First-principles data

| compound | space group | system | method | remark | direct multiphonon capture cross-section at 300 K (hole capture at charge +1) [cm²] |
|---|---|---|---|---|---|
| anatase TiO2 | I41/amd | Cu on Ti's site, net spin 5 μB at charge +2 and 4 μB at charge +1 | r²SCAN + one-dimensional multiphonon theory with HSE06 coupling | the same atoms are lower as another defect; the host also self-traps holes; from an extrapolated curve; such values missed their lab check badly, and real capture can be far faster | 5.9e-18 |